| compound | space group | system | functional | remark | result |
|---|---|---|---|---|---|
| a-HfO$_{2}$ with an OH site density of 6.7 sites/nm² | - | reaction C5H13O3Si* + H2 → C5H14O3Si + H* at a full inhibitor layer of trimethoxy(propyl)silane (bound by Si(nPr)(OMe)3 + H* → SiC5H13O2* + CH4O; 2.5 per nm²), in-plane cell area 1.19 nm², pressure of the gas 10 Pa | transition-state theory on optB88-vdW//r2SCAN+rVV10 | r2SCAN+rVV10 missed its lab check on layers' densities and losses; a higher saddle may lie on the way; an approximate top, which may be no true saddle; an unconfirmed saddle; one patch of a glass that a learned potential made; the reference surface relaxed to a lower form; the saddle may be that of another motion; with estimated vibrations | activation energy for reaction out of the adsorbed state from the Arrhenius equation at 250 °C 1.76 eV; log10 of the rate constant from the adsorbed state in s⁻¹ at 250 °C -7.3; log10 of the rate constant of the reverse reaction in s⁻¹ at 250 °C 12.8; log10 of the fraction of impinging molecules that react at 250 °C -22.0 |
| tetragonal perovskite BTO | - | substitutional Ge impurity at the Ti site | r2SCAN with HSE06 band edges + a polaron self-interaction correction | the perfect host is probably unstable at 0 K; such peaks were too low in GaN | E$_{em}$ (radiative e⁻ capture, initial charge +1) 1.86 eV |
| N_O defect in a-In-Ga-Zn-O with a cation ratio of In:Ga:Zn = 3:1:1 | - | O site, d(In–O) = 2.09, 2.12, 2.15 Å in the defect-free cell | DD-PBE0 | a learned potential made the glass; not checked against measurements, and a related check on crystals missed; one site in one model | (−/+) charge transition level below the CBM 0.73 eV; (−/+) charge transition level above the VBM 2.38 eV |
| reactant adduct in the vapor-phase protolysis step ScCl$_{3}$ + N$_{2}$H$_{4}$ → Sc(NH$_{2}$NH)Cl$_{2}$ + HCl | - | in the singlet electronic state | PW6B95-D3(BJ)//ωB97X-D3(BJ) | not checked against measurements | enthalpy at 298 K with respect to the infinitely separated reactants -152.7 kJ/mol |
| low quartz (silicon dioxide) | - | complex formed by a substitutional C impurity at the O site and interstitial K, C1-symmetric defect with net charge +2 | PBEsol at r2SCAN's lattice | - | length of the defect's C-O bond 1.487 Å |
| single gas-phase pair of neutral Ti and I atoms | - | lowest-energy state found, with respect to the isolated atoms | scalar-relativistic PBE0 | not checked against measurements | two-body interaction energy at 1.2 Å separation 80.28 eV; two-body interaction energy at 1.3 Å separation 54.73 eV; two-body interaction energy at 1.4 Å separation 36.85 eV; two-body interaction energy at 1.5 Å separation 24.63 eV; two-body interaction energy at 1.6 Å separation 15.77 eV; two-body interaction energy at 1.8 Å separation 5.281 eV |
| aqueous cleavage of the Si-N bond of SiH-NH at a corner of the cage Si4(NH)6, whose other corners bear H (a cluster model of silicon nitride) by acid hydrolysis with H3O⁺ | - | with 3 extra explicit water molecules and 1 M etchant, via an associative route | PBE0-D3(BJ)/SMD//B3LYP-D4 | this method missed its lab check; no saddle was found, so a constrained structure stands in for it | G(TS1) − G(separated reactants) for Si–O formation at 25 °C -5.5 kJ/mol |
| amorphous phase of Ga$_{2}$O$_{3}$ | - | one He atom, guest in the most stable position of one cell, its centre 2.44 Å from the nearest atom of the empty glass, nearest guest–host pair He–Ga at 2.46 Å | PBE0-D3(BJ) on r2SCAN+rVV10 geometries | not checked against measurements; a learned potential made the glass | E(host + dissolved gas) − E(host) − E(free gas) 0.27 eV |
| rock-salt titanium mononitride | #225 | complex formed by a substitutional F impurity at the N site and a missing N atom, ground-state configuration along the migration path | r²SCAN | a rival form or path lies close; not checked against measurements | Ω$_{rel}$ 3.7 Å3 |
| the gas-phase ion-pair formation e⁻ + SiMe2(nPr) → SiMe2⁻ + nPr⁺ (rearranged) + e⁻ | - | - | ωB97M-V//ωB97X-D3(BJ) | not checked against measurements | thermodynamic threshold (T = 0 K) 9.16 eV |
| reaction AlH(N(CH3)2)2* → Al(N(CH3)2)2* + H* on Al/Ni-terminated NiAl(110) | - | - | rev-vdW-DF2 | this method puts whole depositions too far uphill | Δ$_{r}$E for separately adsorbed species 0.02 eV |
| reaction (MeCp)* → cyclo[C(CH2)CHCHCHCH]* + H* on Rh(211) | - | - | RPBE//rev-vdW-DF2 | - | barrier height from the adsorbed reactant to the transition state 0.62 eV |
| gas-phase reaction SnMe3(tBu) → SnHMe3 + Me2C=CH2 | - | - | transition-state theory on CCSD(T)//PBE0-D3(BJ) | not checked against measurements | lg(k∞/s⁻¹) at T = 200 °C -23.6; lg(k∞/s⁻¹) at T = 300 °C -17.0; lg(k∞/s⁻¹) at T = 400 °C -12.4 |
| cubic Mo$_{3}$Al | #223 | (110) surface plane, outer planes as cut: Mo2/Al2/Mo2/Mo2 at depths of 0.0/0.9/1.8/2.6 Å | RPBE//rev-vdW-DF2 | not checked against measurements | work function Φ 3.72 eV |
| diamond cubic silicon | - | interstitial Al, ground-state configuration along the migration path | r²SCAN | a rival form or path lies close; this method missed its lab check | relaxation volume in charge state +1 with the Fermi level at the valence band maximum 11.9 Å3; Ω$_{rel}$ for q = +1 with E$_{F}$ at the conduction-band minimum 9.1 Å3 |
| aqueous Si(NH$_{2}$)$_{3}$-CH$_{2}$SiH$_{3}$ + HF$_{2}$⁻ reaction (Si–C cleavage, SiCN cluster model) | - | with 3 extra explicit water molecules and 1 M etchant, via an associative route | ωB97M-V/SMD//B3LYP-D4 | this method missed its lab check | electronic energy of the product complex relative to the isolated reactants -184.0 kJ/mol |
| Zr substituting for Ti at the 180° domain wall on (110) in tetragonal PbTiO$_{3}$ | - | pseudomorphic to SrTiO$_{3}$, q = 0, defect coordinates (0.5, 0.5, 0.5) referred to the non-polar parent structure, defect coverage of one per 91 Å² of wall | r2SCAN+rVV10 | not checked against measurements | defect–domain-wall binding energy (positive = attractive) 0.088 eV; magnitude of ΔE between the domains on either side of the wall 0.000 eV |
| shorted FeCAP made of (111)-oriented Pca21 ZrO$_{2}$ and Ru(0001) electrodes | - | 4 cation planes thick, hcp Ru strained to fit the film, abrupt single-domain model, polarization counted from cubic fluorite, planes counted from the interface that the polarization points away from | r2SCAN+rVV10 | not checked against measurements | local density of states at the Fermi energy in cation plane 1 0.087 per eV per cation; local density of states at the Fermi energy in cation plane 2 0.0049 per eV per cation; local density of states at the Fermi energy in cation plane 3 0.0059 per eV per cation; local density of states at the Fermi energy in cation plane 4 0.11 per eV per cation |
| diamond-cubic germanium | - | vacancy, experimental lattice constants, q = -4 | r²SCAN | - | Bader effective charge of an individual Ge atom at a distance of 1.8 Å from the defect center 0.12 e; 3-atom average of the Ge net atomic charge (Bader) at 2.0 Å from the defect center 0.07 e; 3-atom average of the Ge net atomic charge (Bader) at 3.8 Å from the defect center -0.03 e; 9-atom average of the Ge net atomic charge (Bader) at 3.9 Å from the defect center -0.03 e |
| InGaZnO$_{4}$ (amorphous) | - | H atom (of a hydroxyl; nearest O at 0.983 and 1.71 Å; its O has Ga at 1.92 Å (which has 5 O), Zn at 1.98 Å (5 O)) at interstitial H (charge -1; as a hydroxyl; nearest metals Ga at 2.4 Å, Ga at 2.4 Å, Zn at 2.6 Å, Zn at 3.1 Å and Zn at 3.1 Å) | r²SCAN | such values missed their lab check, which had only other elements; a learned potential made the glass; metals trap two of the electrons, and in HSE06 such forms are almost never as stable as charge +1; includes a lasting rearrangement of the glass | quadrupolar coupling C_Q(²H) 0.229 MHz; electric-field-gradient (EFG) asymmetry η 0.07 |
| reaction Nb(CH3O)5(g) + 2 SiH3CH3(g) → NbSi2(s) + 5 HCHO(g) + 9/2 H2(g) + 2 CH4(g) | - | - | ωB97M-V with measured sublimation enthalpies and rev-vdW-DF2's formation energy of the solid | this method missed its lab check | reaction enthalpy at 298 K 5.21 eV |
| SiH$_{3}$OH* on Mo(111) | - | - | RPBE//rev-vdW-DF2 | the same calculation in rev-vdW-DF2 missed its lab check | adsorption energy (negative values indicate binding) -1.09 eV; formation energy w.r.t. H$_{2}$O(g) + SiH$_{4}$(g) + H$_{2}$(g) -1.59 eV |
| amorphous phase of Y$_{2}$O$_{3}$ | - | one H2O molecule, most favorable site in one cell, center to nearest glass atom 2.41 Å before insertion, shortest contact after insertion 1.55 Å for H–O, no thermal motion | r2SCAN+rVV10 | a learned potential made the glass; for the intact gas, which may also react with the glass | harmonic wavenumber ν̃ of the highest-frequency guest mode in a rigid glass matrix 3160 cm⁻¹; 2nd highest harmonic vibrational wavenumber of the guest in the rigid glass 2660 cm⁻¹; 3rd highest harmonic frequency from the guest-only partial Hessian 1590 cm⁻¹; guest harm. vib. freq. (4th highest, glass fixed) 1080 cm⁻¹; guest harm. vib. freq. (5th highest, glass fixed) 940 cm⁻¹; guest harm. vib. freq. (6th highest, glass fixed) 730 cm⁻¹ |
| reaction Ti(N(CH3)2)2(Cp)* → Ti(N(CH3)2)2* + (Cp)* on Si-terminated C49-TiSi2(021) (axes a < c < b) | - | - | rev-vdW-DF2 | this method puts whole depositions too far uphill | Δ$_{r}$E for separately adsorbed species 0.28 eV |